DFT results

1. skippenite (Bi₂TeSe₂): strained cells' levels (r2SCAN, without spin-orbit coupling) DP constant for holes 3.8 eV
2. TaTi in P4/nmm, wavelength: 555, thickness: 200: PBEsol yellowness (b*) 0.0, C*ab 4, solar-weighted absorptance of a planar surface 33 %, light transmittance τv of a layer of thickness 200 nm under daylight illumination 0.00 %, photon-energy span of the hyperbolic band 0.00 eV, polarization-dependent reflectance difference (555 nm) 0 points
3. V₃AlO₉ in C2/c: Meep, on r2SCAN+U with the gap of HSE06 wire-grid PER at 365 nm 0.1 dB, WGP transmittance at 365 nm 96 %
4. Ga₂GeTe in I-42d, temperature: 900, carriers: electrons, doping: 19: r2SCAN fraction of electron scattering due to polar phonons in the pure crystal at 900 K 75 %, 1/τ_POP (electrons, pure crystal, 900 K) 26.2 per ps, electron conductivity σn at 900 K (10¹⁹ electrons/cm³, AMSET) 403 S/cm, CBM deformation potential E_def 7.9 eV, high-frequency dielectric constant used as input to AMSET 13.8, static dielectric constant εs (AMSET input) 16.5
5. MgS in F-43m, (110) face: r2SCAN ionisation energy 6.6 eV
6. AsSe2 in C2: r2SCAN formation energy per atom -0.1 eV per atom
7. K2NaCl3 in P-3m1: HSE06 calculated minimum direct band gap 6.33 eV, density ρ 2.01 g/cc, E_hull (compound itself excluded from the hull) 17 meV per atom
8. In₂Cu₂TeS₃ in C2: r2SCAN+rVV10 density ρ 5.26 g/cc, E_hull (compound itself excluded from the hull) 27 meV per atom, cohesive energy of the solid 3.69 eV per atom
9. Ga₂Mn₃O₈ in C2/m: r2SCAN+U shear modulus of elasticity 64 GPa, elastic modulus (E) 165 GPa
10. Fe5Co4 in I4/mmm: r2SCAN photon-energy span of the hyperbolic band 0.00 eV, C*ab 2, lightness in CIE L*a*b* colour space 77, CIELAB a* 1, yellowness (b*) 2, minimum plasma frequency over polarization directions 6.73 eV
11. GaAg₃Mg in P2₁/c: r2SCAN shear modulus of elasticity 24 GPa, elastic modulus (E) 66 GPa
12. RhTb₇Br₁₂ in R-3: HSE06 formation energy per atom -1.8 eV per atom
13. SrMg₂As₂O₈ in R-3: DD-r2SCANH with spin-orbit coupling calculated band gap Eg 7.5 eV
14. BeGeP₂ in I-42d: a thermal average over PBEsol's bands (fitted to HSE06's, with spin-orbit coupling) hole conductivity effective mass (HSE06 bands) 0.432 m_e
15. Ru₂V₂Ge in I4/mmm: r2SCAN ρph(300 K) along the best-conducting direction (r2SCAN) 25.14 μΩ cm, maximum-to-minimum directional resistivity ratio from the r²SCAN functional 4.64, r2SCAN electron-phonon resistivity at 77 K in the Ziman approximation 3.95 μΩ cm, temperature coefficient of the phonon-limited resistivity at 300 K 0.383 % per K, electron transport lifetime τtr at 300 K (Drude model, r2SCAN) 11.0 fs, unscreened plasma frequency ωp from the r²SCAN functional 3.62 eV
16. Tl₃Tb₅ in I4/mcm, (101) face: r2SCAN (remark: perhaps lowered by a distortion) surface energy 1.0 J m-2